{"formula": "In₃Pd₂", "sg": "No. 164", "xc": "HSE03", "remark": "doubtful: the k-mesh, or the interpolation on it, may be too coarse; without LO-TO splitting", "highest zone-center phonon [cm-1]": 184}
{"formula": "Pb₂AgLiBr₆", "sg": "No. 146", "case": "on the lattice of LiAgPb2Cl6", "xc": "GGA-PBEsol", "remark": "without LO-TO splitting", "highest zone-center phonon [cm-1]": 328}
{"formula": "Zn₂Cd₂S₃Se", "sg": "No. 160", "xc": "PET-OMat-S+D3(BJ) (machine-learned potential)", "remark": "without LO-TO splitting", "highest zone-center phonon [cm-1]": 327}
{"formula": "PdTi₂Zr", "sg": "No. 123", "xc": "GGA-PBEsol", "remark": "without LO-TO splitting", "highest zone-center phonon [cm-1]": 257}
{"formula": "Pb4MgSe5", "sg": "R-3m", "xc": "PET-OMAD-S (machine-learned potential)", "remark": "without LO-TO splitting", "highest zone-center phonon [cm-1]": 229}
{"formula": "Cu₂VYTe₄", "sg": "No. 10", "xc": "r²SCAN", "remark": "without LO-TO splitting", "highest zone-center phonon [cm-1]": 196}
{"formula": "PtCoY₂B", "sg": "No. 123", "case": "+1.5% biaxial strain in the (110) plane", "xc": "MACE-MPA-0 (machine-learned potential)", "remark": "without LO-TO splitting", "highest zone-center phonon [cm-1]": 640}
{"formula": "Mn3Ga", "sg": "Fm-3m", "xc": "PET-OMat-S (machine-learned potential)", "remark": "without LO-TO splitting", "highest zone-center phonon [cm-1]": 266}